According to DFT (PBEsol), CsLiMgS2 in C2/m has an atomic volume of 24.4 Å3/atom.

According to WC, tetragonal Hf<sub>3</sub>ZrC<sub>2</sub>N<sub>2</sub> in P4mm, tetragonal has a calculated VBM–CBM gap of 0.00 eV.